First-principles data

compound  case  functional  remark  result
the gas-phase silylation WCl5 + SiH2Cl2 → W(SiHCl2)Cl4 + HCl  -  ωB97M-V//ωB97X-D3(BJ)  -  Eckart tunnelling factor κ at 100 °C for the highest TS 1.7; Eckart tunnelling factor κ at 200 °C for the highest TS 1.4; Eckart tunnelling factor κ at 300 °C for the highest TS 1.3; Eckart tunnelling factor κ at 400 °C for the highest TS 1.2
wurtzite AlN alloyed with Sc at 16.7% of cation sites, where Sc-containing and Sc-free basal cation planes alternate  fully relaxed Al40Sc8N48 supercell  LDA  -  static dielectric constant perpendicular to c at fixed strain 9.03; static relative permittivity εr along c at constant strain 10.98
otherwise hydrogen-covered germanium (110) surface  reaction PH3(g) → PH2* + H* (dissociative adsorption) at two bonded surface atoms (bare Ge and bare Ge), 1.36 nm² slab cell  HSE06-D3(BJ)//r²SCAN+rVV10 with a CCSD(T) cluster correction  not checked against measurements  ΔE_ads before reaction (negative if bound) -0.90 eV; energy change on going from the separated reactants to the product -1.74 eV
the gas-phase dissociative electron attachment e⁻ + PH2(NEtMe) → PH(NEtMe) + H⁻  -  B2GP-PLYP-D3(BJ)//ωB97X-D3(BJ)  not checked against measurements  thermodynamic threshold energy at 0 K 2.52 eV